Simulation summary

We ran DFT-PBEsol on Gd2Bi2S3O3 [No. 8] and found that its theoretical density is 6.657 g cm⁻³, its avg. NN distance rNN is 2.324 angstrom, its a-axis length is 8.266 angstrom, its b-axis lattice constant is 9.387 angstrom, its lattice constant c is 5.646 angstrom and its cell angle beta (conventional cell) is 93.31 °.